Calculated properties

PBEsol run on Pb3CdSn2S6 (#2), neutral Sn-on-Pb antisite (site 1 of 2), 36-atom supercell, elemental reference states finished: defect formation enthalpy ΔH_f = 0.23 eV